{"formula": "methylated amorphous SiO2 (a model of SiOCH), with 2.8 Si-CH3 and 1.4 OH per nm², carrying the product of O-H* + Ru(C6H6)(chd) → O-Ru(C6H6)(chd·H)*", "case": "reaction Ru(C6H6)(chd·H)* + H2 → RuH(C6H6)(chd·H)* + H* (with that H on an atom that held the fragment), 1.45 nm² surface unit cell, gas-phase pressure of 10 Pa", "xc": "transition-state theory on r²SCAN+rVV10", "remark": "not checked against measurements; a lower path may exist; one patch of a glass that a learned potential made; the slab may have a lower form; with estimated vibrations", "log10 of the prefactor of the reaction from the adsorbed state in s⁻¹ at 250 °C": 10.8, "log10 of the first-order rate constant for reaction of the adsorbed species, in s⁻¹, at 250 °C": -1.7}
{"formula": "amorphous Si3N4 with 4.3 NH2 and 4.3 NH per nm², carrying the product of Mo(CO)6 → Mo(CO)5* + CO", "case": "reaction Mo(CO)5* + H2 → Mo(CO)4(H2)* + CO, 1.16 nm² surface unit cell, gas-phase pressure of 10 Pa", "xc": "transition-state theory on r²SCAN+rVV10", "remark": "not checked against measurements; its edge-sharing tetrahedra may be unusually reactive; one patch of a glass that a learned potential made; the ligand could probably leave far faster unaided; the slab has a lower form", "log10 of the prefactor of the reaction from the adsorbed state in s⁻¹ at 250 °C": 13.9, "log10 of the first-order rate constant for reaction of the adsorbed species, in s⁻¹, at 250 °C": 0.3}
{"formula": "clean Ru(0001) surface", "case": "reaction Ru(tmm)(CO)3 → Ru(tmm)(CO)2* + CO* (Ru(tmm)(CO)3 = tricarbonyl(trimethylenemethane)ruthenium) at a full inhibitor layer of methanethiol (bound by MeSH → CH3S* + ½ H2; 6.3 per nm²), less one molecule per cell,, 1.57 nm² surface unit cell, gas-phase pressure of 10 Pa", "xc": "transition-state theory on r²SCAN+rVV10", "remark": "not checked against measurements; from a constrained structure, not a true saddle; the inhibitors move aside, over an unknown barrier; the top may be a constrained point on the way into the layer; with estimated vibrations", "log10 of the prefactor of the reaction from the adsorbed state in s⁻¹ at 250 °C": 12.1, "log10 of the first-order rate constant for reaction of the adsorbed species, in s⁻¹, at 250 °C": 0.9}